Computed values

Within r2SCAN, from the Fermi surface, ordered Hf0.5Zr0.5N (R-3m, No. 166) is found to have a mean plasma frequency of 3.08 eV.